* amorphous SiO2 bearing 4.1 OH groups per square nanometer, surface O atom (bonded to 2 Si, and to Al of the adsorbate; 2.8 Å below the adsorbate-free surface's top heavy atom) beside the adsorbed product of the step O-H* + (O)2AlCl* → (O)3Al* + HCl (earlier: AlCl3 monomer binds at O-H and loses Cl as HCl, then the grafted group loses Cl as HCl to another O-H), coverage 0.69 per nm²: HSE06 ΔSCF on r²SCAN+rVV10 geometries (remark: its lab check passed, but had no case like this; one small patch, and a learned potential made the glass; the surface is metastable, as it has a lower form; the product may have lower forms) E_B(O 1s) (adsorbate-free surface E_vac = 0, calibrated to one experimental line) 538.81 eV, O 1s relative binding energy (substrate line set to zero) 0.64 eV
* W(CH3)6* → W(CH3)5* + CH3* on Si-terminated tetragonal WSi2(112): r²SCAN+rVV10//rev-vdW-DF2 (remark: this method puts whole depositions too far uphill) reaction energy at infinite separation of the adsorbed species -2.24 eV
* transition state in the aqueous oxidation of the Ge-H bond of GeH(GeH3)2-H (a cluster model of germanium) by HO2⁻, 1 further explicit water, etchant at 1 mol/L, one-step oxidation; at this point: Ge-O forms, H-O forms, Ge-H breaks and O-O breaks: ωB97M-V/SMD//B3LYP-D4 (remark: probably too high, as this functional overestimates saddles with a long O-O bond) Ge–H(leaving group) Wiberg bond index 0.65, IAO net charge q(Ge) of the central atom 0.16 e, IAO charge on the leaving H 0.07 e, Ge-O Wiberg bond order (forming bond) 0.19
* 3-atom W cluster on β-Si3N4(10-10) with 4.5 NH2 and 4.5 NH per nm², lowest flat-lying form: r²SCAN+rVV10 (remark: the flat form isn't level) shortest W-W bond length in the cluster 2.31 Å, d_min(N_surf) 2.25 Å, q_B(cluster) 0.16 e, Σm_Hirshfeld over the cluster atoms (spin only) 1.6 μB, cluster/support interaction energy with the isolated cluster kept at its adsorbed geometry (positive for attraction) 2.94 eV
* bare amorphous HfO2, etch step CF4(g) → CF3 (on 1 O) + F (on 1 Hf) (CF4 breaking its C-F bond), 1.19 nm² cell: r²SCAN+rVV10 (remark: not checked against measurements; one patch of a glass that a learned potential made) ΔE‡ relative to the adsorbed state 1.66 eV, energy of the transition state relative to the isolated reactants 1.16 eV, reverse barrier 3.34 eV, maximum energy climb along the reaction path, from any state to a later one 1.66 eV
* cubic MgO [Fm-3m], Mg PKA, bonded to 6 O, 184-atom cell at 0 K, kicked about 3° off [100], 3° from pointing at a bonded neighbour, on a line that passes 0.1 Å from the O atom 2.1 Å ahead: r²SCAN molecular dynamics (remark: not checked against measurements) stored defect energy after relaxation (117 eV PKA) 9.90 eV, stored defect energy after relaxation (128 eV PKA) 10.06 eV
* O⁻ + CBr dissociation channel of the weakly bound gas-phase adduct COBr⁻: ωB97M-V//ωB97X-D3(BJ) (remark: not checked against measurements) dissociation energy at 0 K 9.70 eV
* SiC (polytype 4H, P63mc) with 3.8×10²⁰ cm⁻³ of N impurities at 0.781% occupancy of the C sublattice, periodic array of neutral dopants, site beside 4 Si (hexagonal), at the undoped r2SCAN lattice, site symmetry 3m, no spin-orbit coupling: TASK on r²SCAN geometries (remark: not checked against measurements; another form is close in energy, and other methods may prefer it) band velocity at the Fermi surface normalized to the undoped band's (corrected for the dopant array's band folding) 0.96, Bloch character of the unfolded band at the Fermi energy 91 %, projection of the band onto N atoms at the Fermi surface 1.0 %, site-projected band weight at the Fermi surface (replaced atom, before doping) 0.2 %
* [Ga(H2O)6]^3+ + C2H3O2^- <=> [Ga(C2H3O2)(H2O)5]^2+ + H2O (aqueous), ligand, in any protonation state: acetate: PBE0-D3(BJ)/SMD//B3LYP-D4 with no outer waters (remark: the same calculation in ωB97M-V/SMD missed its lab check; the method's mean absolute error on like measurements is 8.8 log units) base-10 logarithm of the binding constant K at 25 °C 14.9
* the reaction CH2CHCHCHO* → CH2CHCHCO* + H* on Ir(211): harmonic transition-state theory on r²SCAN+rVV10//rev-vdW-DF2 (remark: the same calculation in rev-vdW-DF2 missed its lab check on barriers) log₁₀ of the forward rate constant k_f (s⁻¹) at 200 °C 5.0, log₁₀ of the forward rate constant k_f (s⁻¹) at 300 °C 6.4, log₁₀ of the forward rate constant k_f (s⁻¹) at 400 °C 7.5, log10 of the reverse reaction rate per site in s⁻¹ at unit coverages and 300 °C 5.3
* single Zr atom on freestanding h-BN monolayer with a 21.8° tilt grain boundary of pentagon-heptagon (5-7) pairs containing B-B bonds: rev-vdW-DF2 on r²SCAN+rVV10 geometries (remark: not checked against measurements; assumes that the spin changes freely) activation energy for passing through the sheet from above, starting from the landing site 2.60 eV, energy barrier for penetration through the sheet from below, measured from the landing site 3.20 eV
* cubic Mo3Al [Pm-3n], Co_Mo center: r2SCAN (remark: it's magnetic in only some functionals) defect relaxation volume (216-site supercell) -3.6 Å3, distance from the point-defect atom to the closest molybdenum atom 2.48 Å, Bader charge of the Co defect atom -0.51 e, Co defect site moment along the supercell's total magnetic moment 1.45 μB
* gaseous Si(OMe)3(StBu), name: (tert-butanethiolato)trimethoxysilane: binary-encounter-Bethe (BEB) theory on Hartree-Fock orbitals with an ωB97M-V threshold (remark: not checked against measurements) electron-impact total ionization cross section (TICS) at 70 eV 28.6 Å², electron-impact total ionization cross section (TICS) at 100 eV 28.2 Å², electron-impact total ionization cross section (TICS) at 200 eV 22.7 Å², electron-impact total ionization cross section (TICS) at 500 eV 13.5 Å², electron-impact total ionization cross section (TICS) at 1000 eV 8.21 Å²
* beta-Ga2O3 [C2/m], interstitial O, charge +1, spin 1/2, about C1 symmetry, nucleus: O with 1 O at 1.31 Å and 2 Ga at 2.05 to 2.06 Å, part of the defect, 1.31 Å from the atom with the most spin: HSE06 smallest-magnitude principal value of the ¹⁷O hyperfine tensor 31.0 MHz, principal component of A(¹⁷O) with the second-largest magnitude 35.1 MHz, ¹⁷O HFC principal value A_ii (greatest in magnitude) -195 MHz, core-polarization contribution to the ¹⁷O isotropic hyperfine coupling constant 62.3 MHz
* amorphous SiO_x network with stoichiometry x = 1.5 (represented by Si44O66), reaction Si-Si + H2O → Si-OH + H-Si of one molecule with one Si-Si bond, at the bond with the lowest transition state found: r²SCAN on r²SCAN+rVV10 geometries (remark: barely checked against measurements; the glass is a bond-switching model; probably about 0.2 eV too low, to judge by coupled cluster on molecules) transition-state energy above the molecule's lowest state beside the bond 1.35 eV
* Si dangling bond backed by two C and one N near the nitrided SiO2/4H-SiC(11-20) interface, 0.6 Å into the 4H-SiC from interface 1, total charge 0, reaction: Si• + HCl → Si-Cl + H: r²SCAN + harmonic transition-state theory (remark: one path at one site in one model; the products have a lower arrangement; only H's modes are counted; no tunnelling; not checked against measurements) deuterium kinetic isotope effect (k_H/k_D) for the backward reaction at 125 °C 0.6, deuterium kinetic isotope effect (k_H/k_D) for the backward reaction at 400 °C 0.9
* 4H-SiC(11-20), otherwise H-terminated, reaction SiH2(g) → SiH2* (addition to dangling bonds; one Si atom bonds to the bare site) at a bare Si atom, a neighbouring C bears H, 1.07 nm² cell: rev-vdW-DF2//r²SCAN+rVV10 (remark: not checked against measurements; a structure isn't fully relaxed) reaction energy relative to the separated reactants -2.50 eV
* hydroxylated α-Al2O3(0001), with 15.3 bridging OH per nm², C atom (in C10H14IrO4; bonded to O and 2 C; C-O 1.28 Å, C-C 1.40 to 1.50 Å; one of 2 alike) of the adsorbed product of the step O-H* + Ir(acac)3 → O-Ir(acac)2* + Hacac, coverage 0.73 per nm²: HSE06 ΔSCF on r²SCAN+rVV10 geometries (remark: its lab check passed, but had no case like this; the product may have lower forms; less sure, as electrons probably drifted into a level that the hole pulls down) E_B(C 1s) (adsorbate-free surface E_vac = 0, calibrated to one experimental line) 291.20 eV
* clean Mo(110), ordered monolayer of the alkyne C12H5F17 (R-C≡CH → RCC* + ½ H2, R = 1H,1H,2H,2H-perfluorodecyl): rev-vdW-DF2 (remark: not checked against measurements; a small difference, which magnifies errors) reaction energy ΔE_r per molecule inserted into the monolayer (from 2.38 to 2.86 molecules/nm², negative if downhill) -3.9 eV, reaction energy ΔE_r per molecule inserted into the monolayer (from 2.86 to 3.58 molecules/nm², negative if downhill) -4.3 eV
* gas-phase reaction WF5Br → WF5 + Br: a collision-limit estimate on ωB97M(2)//PBE0-D3(BJ) (remark: not checked against measurements) upper limit of log10 k∞ (k∞ in s⁻¹) at 200 °C -10.0, upper limit of log10 k∞ (k∞ in s⁻¹) at 300 °C -5.2, upper limit of log10 k∞ (k∞ in s⁻¹) at 400 °C -1.8
* gas-phase dissociative electron attachment e⁻ + GaMe2(SH) → GaMe(SH)⁻ + CH3: CCSD(T)//ωB97X-D3(BJ) (remark: not checked against measurements) E_th (thermochemical, 0 K) 1.50 eV
* AlCl2F surface species on an Al3Ta(110) slab with aluminum termination: detailed balance with unit sticking on r²SCAN+rVV10//rev-vdW-DF2 (remark: the same calculation in rev-vdW-DF2 missed its lab check on binding energies) log10(k_des/s⁻¹) at 200 °C -9.6, log10(k_des/s⁻¹) at 300 °C -5.0, log10(k_des/s⁻¹) at 400 °C -1.8
* pristine CoSi2(111) terminated by a complete Si–Co–Si triple layer, Al atom (bonded to 2 C and Cl, and to Co of the surface) of intact adsorbed AlMe2Cl, coverage 0.91 per nm²: RPBE ΔSCF on r²SCAN+rVV10 geometries (remark: its lab check passed, but had no case like this; its calibration, in a metal, may not carry over; at best metastable, as a reacted form is lower) binding energy E_b of the aluminum 2p3/2 level with respect to the Fermi energy after calibration to one experimental line 72.53 eV
* cubic InP [F-43m], glide on (111) with slip vector 1/6[11-2], in the glide set, beside an intrinsic fault, as in twinning: HSE06 on r²SCAN geometries (remark: not checked against measurements) γ_us (normal relaxation only, referenced to perfect crystal) 1119 mJ/m², generalized stacking fault energy (GSFE) at the end of the slip path, referenced to the perfect crystal, relaxed only normal to the fault plane 18.7 mJ/m²
* HfCl4 on Ru(0001)-(1×1)-H with H in fcc hollow sites, coverage 0.99 per nm², intact: r²SCAN+rVV10 minimum nonbonded Cl(ads)···Ru(surf) distance 3.90 Å, largest-magnitude change in Hf-Cl bond length on adsorption (signed) 0.004 Å
* TiC(001)/P4mm-BaTiO3(001)/TiC(001) capacitor under short-circuit boundary conditions, 17 cation planes thick, ending in BaO, rock-salt TiC strained to fit the film, abrupt single-domain model: r²SCAN+rVV10 (remark: not checked against measurements; the electrode is strained by up to 8.2%) mid-film ε_⊥ (vs. bulk clamped to the film's in-plane lattice) 0.1 %
* 2H-WS2 [P6_3/mmc], Na_W center: r²SCAN+rVV10 (remark: this charge state isn't settled) QTAIM charge of the Na atom with the defect in the -1 charge state 0.81 e, QTAIM charge of the Na atom with the defect in the -3 charge state 0.81 e
* Be-doped wurtzite ZnO with Be on 25% of cation sites, (0001) film at -3% biaxial strain, one quasi-random Zn36Be12O48 cell: LDA (remark: not checked against measurements; functionals disagree widely) k_t² 1.7 %
* 3R-MoS2 [R3m], interstitial W, in the growth that favours it most, with chemical potentials relative to the elements of 0 eV for W: r²SCAN+rVV10 with HSE06 band edges (remark: a lower state may be missing; an unsure finite-size correction; not checked against measurements) formation energy at the VBM for charge state +4 3.44 eV, formation energy at the VBM for charge state +3 2.70 eV
* silylation channel of the gas-phase AlH(CH3)2 + SiH2Cl2 reaction leading to Al(SiHCl2)(CH3)2 + H2: r²SCAN-D4//ωB97X-D3(BJ) (remark: not checked against measurements) singlet TS enthalpy relative to isolated reactants (T = 298 K) 72.6 kJ mol⁻¹
* amorphous In-Ga-Zn oxide (In:Ga:Zn = 3:1:2), Zn atom (bonded to 4 O; 3.97 Å from the defect) at an O vacancy (charge 0; the missing O was bonded to 3 In and 1 Zn; nearest metals Zn at 1.5 Å, In at 2.0 Å, In at 2.4 Å, In at 2.7 Å and In at 3.4 Å): LAK on r²SCAN geometries (remark: such values missed their lab check; a learned potential made the glass; includes a lasting rearrangement of the glass) C_Q(⁶⁷Zn) 25.0 MHz
* isolated Pd atom on defective free-standing ML InSe (one V_Se, upper face): RPBE on r²SCAN+rVV10 geometries (remark: not checked against measurements; a trap on the path costs more to leave; from below, a trap on the path costs more to leave) activation energy for passing through the sheet from above, starting from the landing site 1.54 eV, energy barrier for penetration through the sheet from below, measured from the landing site 0.22 eV